ωB97M-V//ωB97X-D3(BJ) gives the gas-phase dissociative ionization e⁻ + ScCl2(NHMe) → ScCl(NHMe) + Cl⁺ + 2 e⁻ (remark: not checked against measurements) a 0 K thermochemical limit for the reaction of 18.37 eV.